transition-state theory on ωB97M-V//r2SCAN+rVV10 run on a-SiO2 with 4.1 F/nm², RuO4 adsorbed, simulation cell cross-section 1.45 nm² (remark: not checked against measurements; one patch of a glass that a learned potential made; the slab has a lower form) finished: Arrhenius activation energy E_a,des for desorption of the intact molecule, T = 250 °C = 0.39 eV, log10 of the molecular desorption rate constant in s⁻¹ at 150 °C = 10.5, log10 of the molecular desorption rate constant in s⁻¹ at 250 °C = 11.4, log10 of the molecular desorption rate constant in s⁻¹ at 350 °C = 12.0, log10 of the molecular desorption rate constant in s⁻¹ at 450 °C = 12.4